Calculations on Br5 Cl1 In1 Li2 Rb1 (P1, triclinic) with DFT (PBEsol) yield a mean electronic relative permittivity of 3.038 and a long-wavelength refractive index (mean over directions) of 1.743.
With HSE06+D3(BJ), we obtain for ZrOHI (R-3m) a formation energy of -1.89 eV/atom.